Relaxed structures from a DFT study of the gas-phase ligand exchange Hf(N(CH3)2)3Cp + Zn(C2H5)2 → Hf(N(CH3)2)2(C2H5)Cp + Zn(N(CH3)2)(C2H5)

They can include metastable forms and fragments. Learned potentials proposed many of the starting structures.

A free molecule (11 C, 22 H, 1 Hf and 2 N atoms, singlet), relaxed in ωB97X-D3(BJ):
36
pbc="F F F"
Hf 0.18 0.022 0.082
C 0.842 -0.955 -1.849
H 1.742 -1.56 -1.627
H 0.059 -1.695 -2.106
C 1.105 -0.067 -3.073
H 1.384 -0.641 -3.976
H 0.217 0.529 -3.344
H 1.924 0.651 -2.893
C 0.409 -2.002 2.645
H 0.978 -2.949 2.549
H -0.426 -2.194 3.347
H 1.071 -1.259 3.112
N -0.069 -1.533 1.368
C -0.97 -2.488 0.737
H -1.353 -2.096 -0.224
H -0.47 -3.451 0.515
H -1.856 -2.699 1.369
C -1.858 1.757 -1.324
H -0.896 1.974 -1.818
H -2.567 1.464 -2.124
H -2.227 2.706 -0.883
N -1.704 0.715 -0.329
C -2.945 0.422 0.355
H -3.359 1.32 0.858
H -3.723 0.052 -0.342
H -2.79 -0.347 1.127
C 1.617 2.053 -0.24
H 1.508 2.604 -1.176
C 2.527 0.989 -0.005
H 3.23 0.578 -0.728
C 2.344 0.546 1.325
H 2.88 -0.274 1.804
C 1.314 1.327 1.911
H 0.924 1.224 2.924
C 0.873 2.269 0.946
H 0.085 3.009 1.085

The reactants' complex (15 C, 33 H, 1 Hf, 3 N and 1 Zn atoms, singlet), relaxed in ωB97X-D3(BJ):
53
pbc="F F F"
Hf -0.276 1.097 -0.478
C 2.448 -0.224 -0.498
H 2.85 -1.191 -0.151
H 2.03 -0.382 -1.502
H 3.292 0.485 -0.591
N 1.429 0.284 0.424
C 2.008 0.472 1.747
H 1.238 0.741 2.479
H 2.784 1.261 1.74
H 2.486 -0.459 2.105
C -0.447 1.685 -3.505
H -1.376 1.115 -3.347
H -0.733 2.727 -3.755
H 0.055 1.26 -4.397
N 0.396 1.622 -2.331
C 1.575 2.457 -2.437
H 1.318 3.513 -2.659
H 2.145 2.446 -1.493
H 2.259 2.106 -3.234
C -2.756 -0.965 -0.516
H -2.849 -2.046 -0.301
H -3.471 -0.725 -1.327
H -3.062 -0.425 0.388
N -1.394 -0.62 -0.895
C -0.99 -1.391 -2.074
H -1.654 -1.182 -2.934
H -1.022 -2.475 -1.872
H 0.038 -1.144 -2.373
C -1.984 1.967 1.18
H -2.542 1.249 1.778
C -2.344 2.464 -0.101
H -3.238 2.195 -0.664
C -1.336 3.371 -0.52
H -1.312 3.914 -1.465
C -0.343 3.415 0.491
H 0.574 4.005 0.463
C -0.749 2.552 1.543
H -0.208 2.375 2.471
Zn -0.069 -1.551 0.859
C -0.979 -1.013 2.573
H -0.86 0.049 2.849
H -2.071 -1.168 2.481
C -0.45 -1.881 3.729
H -0.596 -2.956 3.527
H 0.635 -1.74 3.88
H -0.938 -1.667 4.698
C 0.824 -3.162 0.09
H 1.296 -2.945 -0.886
H 0.051 -3.924 -0.131
C 1.867 -3.777 1.037
H 2.349 -4.687 0.63
H 2.682 -3.068 1.269
H 1.421 -4.058 2.006
